Within HSE06, Ir5CuAl4 (P4/mmm) (-0.5% biaxial strain in the (001) plane) is found to have an electronic density of states near the Fermi level (within about 0.2 eV) of 0.154 states/eV per atom.

Pb₂Pd₂LaCa (P-3m1, No. 164) was studied in r2SCAN, where its electronic density of states near the Fermi level (within about 0.2 eV) equals 0.536 states/eV per atom.